Simulation summary

We ran r²SCAN on PtMn2Hf3 [#123] and found that its bulk modulus is 184 GPa.